ZB InP, N_P-V_In pair, charge -2, spin 1/2, about Cs symmetry, nucleus: P with 3 In at 2.52 to 2.53 Å, 3.99 Å from the atom with the most spin, mean of 2 alike by HSE (remark: the isotropic part lacks core polarization) → principal ³¹P hyperfine value (smallest in size) 56.2 MHz, principal ³¹P hyperfine value (middle in size) 56.8 MHz, principal ³¹P hyperfine value (largest in size) 75.3 MHz
zinc-blende GaP in F-43m, Pt on Ga's site, charge -2, spin 1/2, about Cs symmetry, nucleus: P with 3 Ga at 2.31 to 2.33 Å and 1 Pt at 2.32 Å, 2.32 Å from the atom with the most spin, mean of 2 alike by HSE (remark: the isotropic part lacks core polarization) → principal ³¹P hyperfine value (smallest in size) 18.7 MHz, principal ³¹P hyperfine value (middle in size) 19.9 MHz, principal ³¹P hyperfine value (largest in size) 55.5 MHz